First-principles data

Substitutional W on the vanadium site in SeV in #63 (substituted fraction x = 1/16) was studied in r2SCAN, where its substitution energy equals 3.74 eV.
Al substituting for Sn (next to 3 Se and 3 Te) in Pb5Sn2Se2Te5 in Cm (1 in 6) was studied in optB88-vdW (remark: doubtful: it includes the strain energy of another functional's geometry), where its substitution energy equals 0.41 eV.